First-principles data

| Compound | Symmetry | Case | Functional | Remark | Defect formation enthalpy ΔHf [eV] |
|---|---|---|---|---|---|
| monoclinic Ca3Mg3In8 | C2/m | O_{i}^{×} center, pure-element reservoirs, 28-atom supercell | MACE-MPA-0 (machine-learned potential) | - | -4.8 |
| hexagonal CaAuAs | P63mc | V_{Ca}^{×} center, pure-element reservoirs, 24-atom supercell | PET-OMAD-S (machine-learned potential) | - | 3.6 |
| trigonal As | P-3m1 | N_{i}^{×} center, pure-element reservoirs, 36-atom supercell | HSE06+D3(BJ) | doubtful: it includes the strain energy of another functional's geometry | 2.1 |
| AuSnAs | P1 | neutral Sn vacancy, 36-atom cell, from the pure elements | HSE06 hybrid DFT | doubtful: it includes the strain energy of another functional's geometry | 2.2 |